Computed values

LaSbO2Se (Cmcm) | HSE | calculated band gap 3.11 eV
Ag2BrClF (C2/m) | HSE | calculated band gap 0.00 eV
ZnGaPS (R3m) | GW (G0W0 from r2SCAN) | calculated band gap 3.03 eV
HgCdS2 (#156) | GW (G0W0 from r2SCAN) | calculated band gap 1.22 eV
Rb2KThF8 (#119) | HSE | calculated band gap 0.37 eV
C18H4Cl4N4S4 (P-1) | r2SCAN+rVV10 | calculated band gap 1.26 eV
La3MnAlSe7 (#173) | HSE | calculated band gap 2.82 eV
CsEuCr2O8 (P-3m1) | r²SCAN | calculated band gap 0.62 eV
NaPtIrO4 (#74) | HSE | calculated band gap 1.92 eV
KHgAsCl6 (#149) | HSE | calculated band gap 3.70 eV
FrNd(SO4)2 (#147) | HSE (remark: 4f levels left out) | calculated band gap 7.13 eV
SrHgSiS4 (#40) | r2SCAN+rVV10 | calculated band gap 2.26 eV
CsCrP2SeS6 (#5) | r2SCAN+rVV10 | calculated band gap 2.10 eV
NaCrVF6 (#163) | r2SCAN+U | calculated band gap 1.49 eV
Ir(HF2)F4 (#12) | HSE | calculated band gap 1.88 eV
La2Ni2O5 (#84) | HSE | calculated band gap 3.31 eV